r2SCAN meta-GGA run on Pd₄Ga₃Ge (R3) finished: unit-cell parameter a = 6.976 Å, lattice constant c = 8.486 Å
r2SCAN meta-GGA run on MgMnIn₄S₈ (R3m) (remark: not the ground state) finished: unit-cell parameter a = 7.652 Å, lattice constant c = 18.53 Å
HSE06 hybrid DFT run on PdIn2 (C2/m), Ge substituting for In (11-fold site), 1 in 24 finished: substitution energy = 0.5 eV
DFT (PBEsol) run on La2Y2O (P4/mmm), neutral O vacancy, 30-atom cell, from the pure elements finished: E_form = 6.5 eV
DFT (PBEsol) run on CrTi₂Te₄ (C2/m) finished: average volume per atom = 23 Å^3/atom
DFT (PBEsol) run on Pb₄S₂SeTe (Pmm2), Bi_{Te}, sublattice concentration 1/4 finished: theoretical energy gap between occupied and unoccupied states = 0.000 eV
DFT (PBEsol) run on Y₄CoAg (100) (C2/c), 8.1-Å-thick slab finished: avg. NN distance rNN = 2.721 Å, smallest interatomic separation = 2.531 Å
DFT (PBEsol) run on Hg₂Zn₅Te₇ (I4̄m2), Teᵢ⁰, 28-atom simulation cell, with respect to the elemental phases finished: E_form = 1.3 eV